Q: What does LDA give for Al3GaC2O2 in Fmm2 (-1.6% uniaxial strain along [010])?
A: The elastic strain energy is 2.125 meV atom⁻¹ and the σ_uniaxial (tensile > 0) is -3.883 GPa.

Task: estimate the TM result for the scandium gallium aluminum nitride ScGaAl2N4 in Cmmm (+1.5% uniaxial strain along [100]).
Answer: elastic strain energy 2.430 meV atom⁻¹ and σ_uniaxial (tensile > 0) 5.622 GPa

Task: estimate the MS1 result for the scandium aluminum nitride ScAl5N6 in P-4m2 (+1.6% biaxial strain in the (110) plane, other dimensions held).
Answer: elastic strain energy 6.711 meV atom⁻¹ and average in-plane normal stress (+ tensile, − compressive) 6.383 GPa

Q: What does PET-OMAD-S+D3(BJ) (machine-learned potential) give for AlGa2NP2 in Imm2 (-3% biaxial strain in the (001) plane)?
A: The elastic strain energy is 13.95 meV atom⁻¹ and the average in-plane normal stress (+ tensile, − compressive) is -4.739 GPa.